First-principles data

With r²SCAN, we obtain for a neutral native Ba interstitial (Ba_{i}) in BaPd2Ga intermetallic [Pmmn] (simulation box of 32 atoms) a density of states N(E) averaged over approximately EF ± 0.4 eV of 0.366 states/eV per atom. Calculations on SrAg6Zn6 intermetallic [C2/m] with GGA-PBEsol yield a density of states N(E) averaged over approximately EF ± 0.4 eV of 0.327 states/eV per atom. With r²SCAN, we obtain for a neutral Ti interstitial in Ti2MoC2Si [P-6m2] (48-atom cell) a density of states N(E) averaged over approximately EF ± 0.4 eV of 0.377 states/eV per atom. With HSE, we obtain for Cd substituting for In (2-fold site) in In2SnBi2 [C2/m] (1 in 12) (remark: doubtful) a density of states N(E) averaged over approximately EF ± 0.4 eV of 0.399 states/eV per atom.